Crystal	Symmetry	Case	Theory	Remark	Result
a free-standing (100) film of 6 cation layers cut from polar orthorhombic (Pca21) HfO2	-	polar axis c, with 2 × (O replaced by 2 F) on each face per 25 Å² cell	HSE06 on r²SCAN+rVV10 geometries	this method missed its lab check; the k-mesh can miss a band edge	ionisation energy (from the bulk band edge, mean of both faces) 10.34 eV
wurtzite Al0.67Sc0.33N with Ga on 33.3% of the cation sites	-	stress-free, one quasi-random Sc16Al16Ga16N48 cell, uniform polarization reversal through the layered hexagonal structure	r²SCAN+rVV10	-	spontaneous polarization (half the charge switched along c) 114.6 μC/cm²; mean travel of the anions relative to the cations 1.125 Å; effective charge of an anion over its travel -3.02 e
SiHCl₂* → SiCl₂* + H* on Ru(0001)	-	-	r²SCAN+rVV10//rev-vdW-DF2	not checked against measurements	reaction energy (each species adsorbed separately) -0.12 eV
Si dangling bond with mixed back-bonding (two O, one Si) near SiO₂-covered Si(001), model 2	-	0.9 Å into the amorphous SiO2 from interface 1, total charge 0, reaction: Si• + HF → Si-F + H	HISS	one path at one site in one model; a route with other bond changes is lower; the released atom ends up bonded, not free; an end point may not be fully relaxed; more than one step, with one saddle converged; not checked against measurements	energy of the transition state relative to the neutral dangling bond alone and HF in the gas 0.93 eV
amorphous oxide with a metal composition of In:Ga:Zn = 5:1:6	-	O atom (bonded to 3 In and 1 Zn; 3.16 Å from the defect) at interstitial H (charge -1; as a hydroxyl; nearest metals In at 2.6 Å, Zn at 2.6 Å, In at 2.7 Å, Zn at 2.7 Å and In at 2.8 Å)	LAK on r²SCAN geometries	such values missed their lab check; a learned potential made the glass; the structure isn't a minimum in HSE06; it may ionize in a larger cell; metals trap two of the electrons, and in HSE06 such forms are almost never as stable as charge +1; the sign means little, as η is near 1	quadrupole coupling C_Q of ¹⁷O -1.55 MHz
bcc W bicrystal containing interstitial C at an asymmetric Σ75 boundary, (3 4̄ 0)∥(2 1̄1 10), misoriented by 52.2°	-	position 96 in the MLIP stability order of 135 sites (most stable = 1), coverage of 0.66 solute atoms per nm²	r²SCAN	not checked against measurements	segregation energy from its most stable site in bulk W (negative if bound) -0.83 eV
diamond (carbon)	-	point defect H(C), neutral, off-center H, 1 unpaired electron	HSE	its small supercell probably lowers the symmetry; from a small supercell, whose images affect the defect strongly	distance from H to C (the 4th nearest C among the neighbors of H and of its starting site) 1.97 Å; stretching force constant between H and C (the 4th nearest C among the neighbors of H and of its starting site) 0.9 eV/Å²
reaction Ru(Me-amd)2(CO)2(g) + 2 SiH3Cl(g) → RuSi(s) + 2 CH3NCCH2(g) + SiCl2(g) + 2 HCN(g) + 2 CO(g) + 6 H2(g)	-	Me-amd: N,N'-dimethylacetamidinate	CCSD(T) with measured sublimation enthalpies and rev-vdW-DF2's formation energy of the solid	-	reaction enthalpy at 298 K 7.07 eV
monoclinic tungsten(VI) oxide	P2₁/c	point defect F(O), at the 4e position coordinated by 2 W atoms, mean bond length 1.91 Å, using elemental reservoirs	rev-vdW-DF2 with HSE06 band edges	not checked against measurements	formation energy with Fermi level in mid gap -2.07 eV; most stable charge with Fermi level in mid gap 1 e
a-InGaZnO₄ cooled at a rate of 270 × 10¹² K/s	-	O atom (bonded to 1 In and 3 Zn; 3.16 Å from the defect) at interstitial H (charge -1; as a hydroxyl; nearest metals Zn at 2.4 Å, Zn at 2.5 Å, Ga at 2.5 Å, Zn at 2.9 Å and Zn at 3.1 Å)	LAK on r²SCAN geometries	such values missed their lab check; a learned potential made the glass; metals trap two of the electrons, and in HSE06 such forms are almost never as stable as charge +1; the sign means little, as η is near 1	quadrupole coupling C_Q of ¹⁷O -1.33 MHz
amorphous oxide with a metal composition of In:Ga:Zn = 3:1:1	-	O atom (bonded to 2 In, 1 Ga and 1 Zn; 3.92 Å from the defect) at interstitial H (charge -1; as H on metal; nearest metals In at 1.9 Å, In at 1.9 Å, Ga at 2.7 Å, Zn at 3.0 Å and Zn at 3.0 Å)	HSE06 on r²SCAN geometries	such values missed their lab check; a learned potential made the glass; usually not the lowest form at this charge; includes a lasting rearrangement of the glass	quadrupole coupling C_Q of ¹⁷O 2.60 MHz
amorphous SiO2 with 4.1 OH per nm²	-	reaction O-H* + RuCpEt(CO)2 → O-Ru(C5H5)(CO)2* + C2H6 (RuCpEt(CO)2 = dicarbonyl(cyclopentadienyl)(ethyl)ruthenium) at a full inhibitor layer of (dimethylamino)trimethylsilane (bound by SiMe3(NMe2) + H* → SiC3H9* + C2H7N; 2.8 per nm²), 1.45 nm² cell	optB88-vdW//r²SCAN+rVV10	not checked against measurements; from a constrained structure, not a true saddle; one patch of a glass that a learned potential made; the slab has a lower form	transition-state energy (relative to the separated reactants) 3.04 eV; activation barrier (from the adsorbed state) 3.88 eV; shift of the transition-state energy by the inhibitor (inhibited less uninhibited surface, each at its best site) 3.20 eV
a (110) superlattice of perovskite SrTiO3 and SrZrO3	-	1 and 1 cation planes in turn, stress-free	LDA	not checked against measurements	energy relative to 0.5 perovskite SrTiO3 + 0.5 perovskite SrZrO3 110.4 meV per formula unit
uncovered (111) face of CoSi₂ with a terminal silicon–cobalt–silicon trilayer	-	F atom (in F5W; bonded to W, and to Si of the surface; one of 2 alike) of reacted WF6 (split into F5W (on Co and Si) and F (on Si)), surface coverage 0.91 nm⁻²	r²SCAN+rVV10	other products may be lower	bond length F-W 2.32 Å; bond length F-Si (to the surface) 1.68 Å; height above the adsorbate-free surface's top heavy atom 1.7 Å
hydroxylated MgO(111), with 13.1 bridging OH per nm²	-	C atom (bonded to 3 H and Al; one of 3 alike) of intact adsorbed AlMe3, coverage 1.09 per nm²	r²SCAN+rVV10	-	bond length C-H 1.10 Å; bond length C-Al 2.00 Å; height above the adsorbate-free surface's top heavy atom 2.9 Å
LaCu2Ge2	I4/mmm	r2SCAN structure	PBEsol + Boltzmann transport with a constant mean free path	the same calculation in r2SCAN missed its lab check	apparent carrier density from the size of the mean Hall coefficient at 295 K 1.82 ×10²² cm⁻³; Hall mobility at 295 K per nm of mean free path 2.24 cm²/(V s)